Simulation summary

ScHfIrPd (110) (F-43m, #216), 9.2-Å-thick slab by DFT-HSE06 (remark: doubtful) → electronic density of states near the Fermi level (within about 0.2 eV) 0.448 states/eV per atom